Simulation summary

Q: What does r2SCAN+D4 give for Li2BiSeBr3 (P3m1, no. 156)?
A: The enthalpy of formation is -1.24 eV/atom.

Q: What does DFT (PBEsol) give for MoZn9 (R-3m, no. 166)?
A: The enthalpy of formation is 0.00 eV/atom.